First-principles data

Calculations on Ge:Ga (N_Ga = 10^20 cm⁻³, T_growth = 650 °C) with VASP (PBEsol with hybrid band edges) yield a log₁₀ of the hole density in cm⁻³ of 20.00, an acceptor ionisation energy of 0.00817 eV and a log10 of the compensating charge concentration in cm⁻³ of 12.17.
Calculations on GaAs doped to 10^17 cm⁻³ with beryllium, grown at 650 °C in 10^−1 bar of hydrogen with the anion chemical potential a fraction 0.4 of the way from the anion-poor to the anion-rich limit, and subsequently annealed at 550 °C with HSE (33% exact exchange) defect energies in mass action yield a log₁₀ of the hole density in cm⁻³ of 16.98 and a dopant supersaturation of -0.882 eV.
With VASP (PBEsol with hybrid band edges), we obtain for AlSb with 10^19.7 zinc dopant atoms per cubic centimetre, synthesized at 900 °C with the anion share set to 0.7 a log₁₀ of the hole density in cm⁻³ of 19.69, an acceptor ionisation energy of 0.0335 eV and a dopant supersaturation of -0.174 eV.
With VASP (PBEsol with hybrid band edges), we obtain for a 4H-SiC crystal grown in hydrogen (10^−1 bar, 2050 °C, anion share 1) with Al incorporated at 10^20.15 cm⁻³ and then heat-treated at 2050 °C (remark: hydrogen from H2 or its compound with the anion, whichever gives it the lower chemical potential) a log₁₀ of the hole density in cm⁻³ of 17.75, a log10 of the compensating charge concentration in cm⁻³ of 17.85 and a dopant supersaturation of -0.0177 eV.
With VASP (PBEsol with hybrid band edges), we obtain for WS2 doped to 10^20.55 cm⁻³ with niobium, grown at 1100 °C in 10^−3.5 bar of hydrogen with the anion chemical potential a fraction 0.95 of the way from the anion-poor to the anion-rich limit, and subsequently annealed at 425 °C (remark: hydrogen from H2 or its compound with the anion, whichever gives it the lower chemical potential) a log₁₀ of the hole density in cm⁻³ of 20.55, an acceptor ionisation energy of 0.186 eV and a dopant supersaturation of 0.0211 eV.
With our DFT code (r²SCAN), we obtain for GaP with 10^17.7 magnesium dopant atoms per cubic centimetre, synthesized at 1000 °C with the anion share set to 0.7 a log₁₀ of the hole density in cm⁻³ of 17.64 and a dopant supersaturation of -0.718 eV.
Calculations on SnSe with 10^18.63 sodium dopant atoms per cubic centimetre, synthesized at 500 °C with the anion share set to 1 with VASP (PBEsol with hybrid band edges) yield a log₁₀ of the hole density in cm⁻³ of 19.09, an acceptor ionisation energy of 0.00163 eV and a dopant supersaturation of -0.385 eV.
Calculations on Ge_(1−x)Si_x (x = 50%) doped with 10^19.5 cm⁻³ Ga and grown at 900 °C with our DFT code (r²SCAN) yield a log₁₀ of the hole density in cm⁻³ of 19.50 and a dopant supersaturation of -0.549 eV.
With VASP (PBEsol with hybrid band edges), we obtain for CdTe with 10% ZnTe, doped with 10^18.9 cm⁻³ P, grown at 1000 °C with anion share 0 and 10^0 bar of hydrogen, annealed at 600 °C a log₁₀ of the hole density in cm⁻³ of 18.13, an acceptor ionisation energy of 0.0493 eV, a log₁₀ solid solubility (cm⁻³) of 19.45 and a dopant supersaturation of -0.214 eV.
Calculations on 50% ZnTe-alloyed ZnSe:N (N_N = 10^16.89 cm⁻³, T_growth = 1000 °C, anion share = 0.31) with VASP (PBEsol with hybrid band edges) yield a log₁₀ of the hole density in cm⁻³ of 16.85, a log10 of the compensating charge concentration in cm⁻³ of 15.01, a log₁₀ solid solubility (cm⁻³) of 17.19 and a dopant supersaturation of -0.144 eV.
With VASP (PBEsol with hybrid band edges), we obtain for GaAs with 10^19.7 zinc dopant atoms per cubic centimetre, synthesized at 1000 °C with the anion share set to 0.4 a log₁₀ of the hole density in cm⁻³ of 19.70 and a dopant supersaturation of -0.211 eV.
Calculations on SnO, doped with 10^19.7 cm⁻³ In, grown at 250 °C with anion share 1 with VASP (PBEsol with hybrid band edges) yield a log₁₀ of the hole density in cm⁻³ of 19.39 and a log10 of the compensating charge concentration in cm⁻³ of 12.9.